Within DFT (LDA), a neutral Mo-on-W antisite in ordered W0.5Mo0.5O3 in P4cc, tetragonal (32 atoms per supercell, pure elements as reference) (remark: doubtful: it includes the strain energy of another functional's geometry) is found to have a ΔE_f of 1.10 eV.
Within PBE+D3, the (11-20) surface of Al3Ga2P3As2 in R3m, rhombohedral (film 7.9 angstroms in thickness) (remark: doubtful: it includes the strain energy of another functional's geometry) is found to have a surface energy σ of 0.93 J/m².
Within LAK, the (100) surface of CaPbO2 in Pmma, orthorhombic (film 9.8 angstroms in thickness) is found to have a VBM depth below vacuum of 3.55 eV.
Within DFT-PBEsol, a neutral vacant O site (site 6 of 6) in Mg2SiGeO6 in Cm, monoclinic (30 atoms per supercell, pure elements as reference) is found to have a ΔE_f of 5.76 eV.
Within DFT-PBE, Ta at the Hf position in ordered Hf0.5Zr0.5N in P4/mmm, tetragonal (on 1 of 8 sublattice sites) is found to have a lattice parameter along the a axis of 3.225 angstrom, a c-axis lattice parameter of 4.561 angstrom, a ⟨d_NN⟩ (dopant site, 6-fold coordination) of 2.290 angstrom and a change in cell volume per atom of -0.573 %.
Ti2SiGe in C2/m was studied in PET-MAD-S 1.6 (machine-learned potential), where its cell volume per atom equals 15.2 Å³ per atom.
Within HSE06+D3(BJ), As at the Se position (site 3 of 3) in a sheet of Ga2In2Se3Te (x_As = 16.7%) is found to have a calculated largest eigenvalue gap in the neighborhood of the Fermi level of 1.461 eV, a calculated energy gap between occupied and unoccupied states of 0.000 eV, a total spin magnetic moment of the cell of 1 Bohr magnetons and a maximum site-projected spin moment of 0.217 Bohr magnetons.
Within DFT-PBEsol, the (11-20) surface of ordered Si0.5Ge0.25Sn0.25 in R3m, rhombohedral (4.1-Å-thick slab passivated with hydrogen) is found to have a conduction band minimum below the vacuum level of 3.05 eV.
Within PBE+D3(BJ), a sheet of TaNI in P3m1 (1 layer) is found to have a DOS within ~0.2 eV of E_F of 0.579 states/eV per atom.
CdZnHg2Te4 in I-42m, tetragonal was studied in PET-OMat-S (machine-learned potential), where its VRH shear modulus G equals 15.19 GPa, its polycrystalline Young's modulus (Hill) equals 39.81 GPa, its highest Γ-point phonon frequency of the simulation cell equals 157.0 cm⁻¹, its alloy formation enthalpy from the P-4m2 parent compounds HgZnTe2 and HgCdTe2 equals -1.491 meV atom⁻¹, its Poisson's ratio (Voigt–Reuss–Hill average) equals 0.310 and its longitudinal wave velocity of the polycrystalline aggregate equals 2.915 km s⁻¹.
The (100) surface of TaNbCTe in Imm2 (8.0 Å film) was studied in vdW-DF-cx, where its electron work function equals 4.23 eV.
The (001) surface of ZrGe2 in Cmcm, orthorhombic (film 9.4 angstroms in thickness) was studied in MS2 (remark: doubtful: it includes the strain energy of another functional's geometry), where its surface energy σ equals 1.44 J/m².
Within DFT-PBE, a neutral Sn-on-Si antisite (next to 4 Si) in ordered Sn0.125Si0.875 in P-43m, cubic (32-atom supercell) is found to have a mean outward displacement of first-shell atoms from the defect site of 0.183 angstrom and a maximum atomic displacement in the host lattice of 0.183 angstrom.
The (11-20) surface of SnGeSeTe in R3m, rhombohedral (film 6.3 angstroms in thickness) was studied in HSE06@PBE, where its conduction band minimum below the vacuum level equals 4.01 eV.
A neutral vacant Ge site in Sn2CGe in R3m, rhombohedral (28 atoms per supercell, pure elements as reference) was studied in PET-OMAD-S (machine-learned potential), where its ΔE_f equals -0.37 eV.
A neutral Ti interstitial in HfZr2TiO8 in I-4 (24-atom cell, from the pure elements) was studied in DFT-PBEsol, where its ΔE_f equals 1.02 eV.